monoclinic HfO2 in P21/c, Zr on Hf's site next to a vacancy of O, charge -1, spin 1/2, on the O site with 4 Hf at a mean 2.20 Å, about C1 symmetry, nucleus: Hf with 6 O at 2.08 to 2.21 Å, 3.27 Å from the atom with the most spin | HSE (remark: hardly checked against measurements for such a metal; the orbital term is left out, and may be large; the isotropic part lacks core polarization) | principal ¹⁷⁷Hf hyperfine value (smallest in size): -8.11 MHz | principal ¹⁷⁷Hf hyperfine value (middle in size): -22.9 MHz | principal ¹⁷⁷Hf hyperfine value (largest in size): -26.0 MHz